Simulation summary

## trigonal Ca2LaSe3 [P-3m1]
mBEEF results
density of states within about 0.4 eV of the Fermi energy: 0.337 states/eV per atom

## monoclinic MgIrO4 [P21/c]
DFT (PBEsol) results
density of states within about 0.4 eV of the Fermi energy: 0.656 states/eV per atom